Simulation summary

UCo₂B₂ (I4/mmm, no. 139) was studied in DFT (r2SCAN), where its crystal density equals 10.89 g cm⁻³, its energy relative to competing phases equals 32 meV/atom, its atomisation energy per atom equals 5.83 eV/atom and its N(EF) equals 0.34 per eV per atom.